DFT results

compound, space group, functional, result
TiHf₂N₄, "P2/c, #13", r²SCAN, theoretical density 8.78 g cm⁻³; crystal binding energy relative to isolated atoms 6.98 eV/atom
InTaF8, P-3c1, r2SCAN+rVV10, theoretical density 5.62 g cm⁻³; decomposition energy ΔE_d (compound minus competing phases) 2 meV per atom; crystal binding energy relative to isolated atoms 5.03 eV/atom
BaMgS2, Pnma, r²SCAN, theoretical density 3.73 g cm⁻³; decomposition energy ΔE_d (compound minus competing phases) 27 meV per atom; crystal binding energy relative to isolated atoms 4.44 eV/atom
Ga₂CoO₅, "P1̄, #2", r2SCAN+U, theoretical density 5.48 g cm⁻³; decomposition energy ΔE_d (compound minus competing phases) 88 meV per atom
Cu₃W, "P1̄, #2", r²SCAN, theoretical density 12.27 g cm⁻³; decomposition energy ΔE_d (compound minus competing phases) 53 meV per atom; crystal binding energy relative to isolated atoms 4.86 eV/atom; DOS at E_F 0.33 per eV per atom
KCoAs, P4/nmm, r2SCAN+rVV10, theoretical density 3.79 g cm⁻³; decomposition energy ΔE_d (compound minus competing phases) 83 meV per atom; crystal binding energy relative to isolated atoms 3.30 eV/atom; DOS at E_F 0.60 per eV per atom
Pb3ZrO5, Pca21, r2SCAN+rVV10, theoretical density 8.37 g cm⁻³; decomposition energy ΔE_d (compound minus competing phases) 34 meV per atom; crystal binding energy relative to isolated atoms 5.36 eV/atom
FeCuAsI, P4/nmm, r2SCAN+rVV10, theoretical density 5.82 g cm⁻³; decomposition energy ΔE_d (compound minus competing phases) 179 meV per atom; crystal binding energy relative to isolated atoms 3.41 eV/atom; DOS at E_F 0.34 per eV per atom